Simulation summary

Crystal & Symmetry & Case & Method & Calculated band gap E_g [eV] \\
\hline
SrPd₂In & P6₃/mmc, no. 194 & -0.5% [11-20] uniaxial strain & HSEsol & 0.00 \\